First-principles data

* CdS (space group P63/mmc, no. 194): DFT (r2SCAN) formation enthalpy -0.73 eV/atom [expt.: CdS (P63mc): formation enthalpy = -144 kJ/mol, or -0.746 eV/atom (298 K)]
* Ni4Ta2O9 (space group P-3c1): hybrid DFT (HSE06) atomic volume 10.6 Å³/atom
* Mn3P2O8 (space group P21/c, no. 14): r²SCAN+U (remark: the magnetic order is undecided) total magnetic moment per atom 0.38 μ_B/atom
* Pd33Se4 (space group Cmmm, no. 65): r²SCAN+rVV10 elongation ratio of the Wulff shape 1.01, equilibrium crystal shape (ECS) flatness 3.92, largest {hkl} Wulff area fraction 67 %, ⟨γ⟩_Wulff 0.81 J m-2, E_f of a 5 nm nanoparticle 0.107 eV/atom